Crystal; Symmetry; Method; Remark; e-ph coupling constant; λ_tr (∥ a); λ_tr along the b axis; λ_tr along the c axis; Logarithmic average phonon frequency ω_log [meV]
GaPtSc; Pnma, No. 62; DFT-PBEsol; not checked against measurements; 0.491; 0.626; 0.486; 0.478; 9.92